DFT results

1. Ga in place of one Mo atom 3.1 Å below the Si-terminated tetragonal MoSi2(112) surface: rev-vdW-DF2 (remark: this method missed its lab check on pure metals) ΔE_sub (Ga from GaH3(g) − 3/2 H2(g), Mo to Mo(s)) 1.67 eV, energy of the impurity at this site relative to the same kind of site 5.0 Å deep (negative means more stable here) -0.48 eV